We ran transition-state theory on HSE06-D3(BJ)//r²SCAN+rVV10 on the reaction Ru(cymene)(chd·H)* + H2 → Ru(chd·H)(H2)* + cymene (with further changes of bonds) on methylated amorphous SiO2 (a model of SiOCH), with 2.8 Si-CH3 and 1.4 OH per nm², carrying the product of O-H* + Ru(cymene)(chd) → O-Ru(cymene)(chd·H)* (10 Pa gas pressure, 1.45 nm² cell) (remark: not checked against measurements; a lower path may exist; one patch of a glass that a learned potential made; the slab may have a lower form; with estimated vibrations) and found that its log10 of the surface reaction rate constant relative to the adsorbed state, k in s⁻¹, T = 250 °C is -2.1. We ran ωB97M-V without VV10//ωB97X-D3(BJ) on gaseous Zr(OtBu)2 (name: bis(tert-butoxo)zirconium) (remark: not checked against measurements; spin-contaminated) and found that its mean electronic polarisability at zero frequency is 29.1 Å^3. When a substitutional Pt dopant (PtSi) in silicon (charge state 0) is calculated with r2SCAN (remark: such values missed their lab check; the ground state's spin is unsure; one k-point can split like atoms by about 0.3 eV; the frozen core may make Si's shifts 10 to 20% too large), the Si 2p EB(defective) − EB(pristine), initial state only, single atom, 3rd highest value of 3 kinds of site at 2.3 Å from the defect centre is -0.62 eV, the initial-state Si 2p core-level binding energy shift relative to the pristine crystal for an atom 2.3 Å from the defect center (2nd highest value among 3 inequivalent site types at that distance) is 0.25 eV, the initial-state ΔEB(Si 2p) w.r.t. perfect crystal (mean of 2 atoms at r = 2.3 Å from defect center, highest-valued of 3 site types at this r) is 0.33 eV, the Si 2p binding energy shift relative to defect-free bulk in the initial-state approximation (single atom 3.7 Å from the defect centre) is -0.12 eV, the silicon 2p initial-state chemical shift in binding energy, referenced to the perfect lattice and averaged over the 2 atoms in the lower-valued of 2 distinct sets lying 3.8 Å from the centre of the defect is -0.15 eV and the initial-state Si 2p core-level binding energy shift relative to the pristine crystal, averaged over 6 atoms at 3.8 Å from the defect center (higher value of 2 inequivalent site types at that distance) is 0.08 eV. We ran HSE06-D3(BJ)//r²SCAN+rVV10 on dicarbonyl(cyclopentadienyl)(ethyl)ruthenium adsorbed on amorphous Si3N4 with 4.3 NH2 and 4.3 NH per nm² (1.16 nm² cell) (remark: not checked against measurements; one patch of a glass that a learned potential made; the slab has a lower form) and found that its molecular adsorption energy, E(surface + molecule) − E(surface) − E(molecule) is -0.91 eV. We ran r²SCAN+rVV10 on wurtzite-structure GaN with 16.7% of its cation sites occupied by B ((0001) film, εxx = εyy = +2%, single SQS cell (Ga40B8N48)) and found that its mean Z*⊥(Ga), perpendicular to c is 2.65 e, its mean BEC of Ga along c is 2.78 e, its mean Z*⊥(B), perpendicular to c is 2.41 e, its mean BEC of B along c is 2.45 e, its mean Z*⊥(N), perpendicular to c is -2.61 e and its mean BEC of N along c is -2.72 e. When a C atom (bonded to 3 H and C; C-C 1.53 Å; the 2nd highest in binding energy of 3 such; one of 3 alike) of gaseous N,N'-di-tert-butylacetamidine (HtBu-amd) (isolated molecule) is calculated with PBEsol ΔSCF on r²SCAN+rVV10 geometries, the C 1s binding energy (referenced to the vacuum level, calibrated to one measured line) is 289.95 eV and the C 1s binding energy shift relative to C bonded to 4 H in gas-phase CH4 is -0.89 eV. We ran r2SCAN on a single Cl adatom per surface supercell on the Si-terminated (001) face of MnP-structured NiSi (cleaved so that the top layer lies 0.59 Å above the next layer, (Ni), surface cell of 103 Å²) (remark: not checked against measurements; the bare face reconstructs in this cell) and found that its fraction of reflected electrons with conserved in-plane wavevector is 0.70 and its fraction of electrons undergoing interband reflection is 0.31. We ran rev-vdW-DF2 on solid C10H24Cl2GeN6 (SMILES CN(C)C(=[N][Ge]([Cl])([Cl])[N]=C(N(C)C)N(C)C)N(C)C) (molecular crystal in the P21/c structure, primitive cell of 4 formula units) and found that its mass per unit volume is 1.465 g/cm³ and its unique-axis cell parameter is 11.439 Å. We ran r²SCAN molecular dynamics on the N primary knock-on atom (PKA) in aluminum nitride [P6_3mc] (wurtzite lattice, 4 Al nearest neighbours, simulation cell of 192 atoms at 0 K, initial velocity at roughly 3° to [11-20] and 38° to the direction towards a bonded neighbour, along a line passing 0.2 Å from the N atom 3.1 Å in front) (remark: not checked against measurements; from the kinematics of one head-on collision with a free atom) and found that its threshold Xe ion energy for any lasting displacement damage is 56.5 eV and its electron beam energy threshold for any lasting displacement damage is 113 keV. We ran r2SCAN on an In atom (bonded to 5 O; 2.97 Å from the defect) at an O vacancy holding one H (charge -1; as H on metal; the missing O was bonded to 4 In; nearest metals In at 1.9 Å, In at 2.0 Å, In at 2.5 Å, In at 2.7 Å and Ga at 3.6 Å) in amorphous InGaZnO4 with a low mass density of 5.53 g cm⁻³ (remark: not checked against measurements; a learned potential made the glass; metals trap two of the electrons, and in HSE06 such forms are almost never as stable as charge +1; includes a lasting rearrangement of the glass; without the cell's charged background, about 0.2 eV higher per unit of positive charge; with the core hole its sign may differ) and found that its initial-state indium 1s core-electron binding energy minus its mean value in the film without defects is -0.40 eV and its defect-induced initial-state shift in the In 1s binding energy of the same atom is -0.32 eV. When a T-phase (P42/nmc) HfO2 (112) film with 12 layers of metal ions and vacuum on both sides (indices defined for lattice constants 3.6, 3.6, 5.2 Å, nothing adsorbed, not allowed to lower its symmetry) is calculated with r²SCAN+rVV10 (remark: not checked against measurements; keeps its phase only while its symmetry is held; the k-mesh can miss a band edge), the E_vac − E_VBM averaged over both surfaces is 5.61 eV, the electron affinity χ (two-surface average) is 1.45 eV and the theoretical band gap Eg (counting any surface states) is 4.15 eV. When wurtzite-structure Al0.67Sc0.33N with 16.7% of its cation sites occupied by B ((0001) film, εxx = εyy = +2%, single SQS cell (Al24Sc16B8N48)) is calculated with r²SCAN+rVV10 (remark: not checked against measurements), the √(C33^D/ρ) is 8.22 km/s.